First-principles data

According to r2SCAN+rVV10//PBE0-D3(BJ), the gas-phase reaction Si(CH3)3(N(CH3)2) → Si(CH2)(CH3)(N(CH3)2) + CH4 (remark: the same calculation in ωB97M-V missed its lab check on main-group barriers) has a ΔH‡_298 (single step) of 327.1 kJ/mol.